Q: What does LDA give for Br6CdInRb (P312, No. 149) (remark: doubtful: it relaxed to a cell whose proportions differ from the given one's by over 8%)?
A: The electron effective mass is 0.43 m_e.

Measurements on Si0.8C0.2 (alloy, amorphous) find a band gap of 2.0 eV (film, plasma-deposited from SiH4 and C2H4).
Task: estimate the HSE06 result for a N(C) center in CSi4 (C2, No. 5) (1 in 8).
Answer: theoretical widest gap near the Fermi level 0.932 eV and theoretical gap between filled and empty levels 0.000 eV

Task: estimate the HSE06 result for a V(Hg) (q = 0) center in Cu2HgO4 (I4_1/amd, No. 141) (28-atom cell).
Answer: theoretical gap between filled and empty levels 0.753 eV, net spin moment of the cell 2 μB and largest spin moment on one atom 0.437 μB

Q: What does r²SCAN give for an In(Ni) (q = 0) center (site 1 of 2) in InNi6Sb (P-6m2, No. 187) (24-atom cell)?
A: The mean outward shift of the defect site's first shell of neighbours is 0.070 Å and the largest shift of a host atom is 0.184 Å.